When an In atom (neighbours O at 2.05, 2.10, 2.14, 2.16 and 2.58 Å; nearest metal Zn at 3.07 Å; 2.85 Å from the defect) at an O vacancy holding two H (charge +1; as one H on metal and a hydroxyl; the missing O was bonded to 1 In, 1 Ga and 1 Zn; nearest metals Ga at 1.7 Å, Zn at 2.0 Å, Zn at 2.9 Å, In at 3.0 Å and In at 3.6 Å) in low-density a-InGaZnO4 model with ρ = 5.24 g·cm⁻³ is calculated with LAK on r2SCAN geometries (remark: not checked against measurements; a learned potential made the glass; the isotropic part lacks core polarization), the ¹¹⁵In isotropic hyperfine coupling constant is 286 MHz, the weakest principal hyperfine coupling to the indium-115 nucleus is 284 MHz, the A_mid(¹¹⁵In) (hyperfine principal value of intermediate magnitude) is 285 MHz and the largest-magnitude eigenvalue of the In-115 hyperfine matrix is 290 MHz.